Simulation summary

| Formula | Space group | Method | Result |
|---|---|---|---|
| GdPdBi | F-43m | GGA-PBE | ρ 10.08 g/cm3; decomposition energy ΔE_d (compound minus competing phases) -122 meV per atom; cohesive energy (E_coh) 4.25 eV per atom; D(E_F) 0.02 per eV per atom |
| Rb2NaCrF5 | P4/mmm, tetragonal | r2SCAN+U+rVV10 | net magnetization 0.00 Bohr magnetons per atom |
| Ruddlesden-Popper Sr3Fe2O7 | - | r2SCAN+U | ρ 5.41 g/cm3; decomposition energy ΔE_d (compound minus competing phases) 0 meV per atom; D(E_F) 0.09 per eV per atom |
| Eu2AlF7 | C2/m, monoclinic | GGA-PBE | formation energy per atom -3.67 eV per atom |